At the HSE06 level, Pb4SnS4Se (space group R-3m) (under biaxial strain of -1% in the (0001) plane) shows an atomic volume of 26.4 Å^3/atom.